1. orthorhombic ScCoPtAg (Pmmm): PET-OMat-S (machine-learned potential) (remark: doubtful: the cell and its end members may not have kept one structure) formation energy referenced to the P4/mmm phases of ScPt<sub>2</sub>Ag and ScCo<sub>2</sub>Ag -9.637 meV atom⁻¹
2. orthorhombic Sc<sub>2</sub>Co<sub>3</sub>PtAg<sub>2</sub> (Fmmm): r²SCAN (remark: doubtful: the cell and its end members may not have kept one structure) formation energy referenced to the P4/mmm phases of ScPt<sub>2</sub>Ag and ScCo<sub>2</sub>Ag 13.44 meV atom⁻¹